Computed values

ordered W₀.₅Mo₀.₅S₀.₅Te₁.₅ [P3m1] by PBEsol+DMFT => largest lasting moment of a d shell in the paramagnet 0.000 μB, largest instantaneous moment of a d shell 1.782 μB, mass enhancement of the quasiparticles 1.099
Hf₆RuSeTe [P-6] by PBEsol+DMFT => largest lasting moment of a d shell in the paramagnet 0.000 μB, largest instantaneous moment of a d shell 1.497 μB, mass enhancement of the quasiparticles 1.011
V4Mn5O12 [C2/c] by PBEsol+DMFT => largest lasting moment of a d shell in the paramagnet 4.806 μB, largest instantaneous moment of a d shell 4.826 μB
MoNbS₈W₂ [Pmm2] by PBEsol+DMFT => largest lasting moment of a d shell in the paramagnet 0.120 μB, largest instantaneous moment of a d shell 1.740 μB, mass enhancement of the quasiparticles 1.089
Ag₃Co₅ [Pmm2] by PBEsol+DMFT => largest lasting moment of a d shell in the paramagnet 1.551 μB, largest instantaneous moment of a d shell 1.821 μB, mass enhancement of the quasiparticles 4.495
FeGaRu₂ [Fm-3m], at a pressure of 6 GPa by PBEsol+DMFT => largest lasting moment of a d shell in the paramagnet 2.526 μB, largest instantaneous moment of a d shell 2.771 μB
ordered Zr₀.₅Ti₂.₅Fe₂Cu [I4/mmm] by PBEsol+DMFT => largest lasting moment of a d shell in the paramagnet 0.227 μB, largest instantaneous moment of a d shell 1.706 μB, mass enhancement of the quasiparticles 1.230
As₂Ba₃Cr₂O₅Sc₂ [I4/mmm], under biaxial strain of -3% in the (100) plane by PBEsol+DMFT => largest lasting moment of a d shell in the paramagnet 3.732 μB, largest instantaneous moment of a d shell 3.950 μB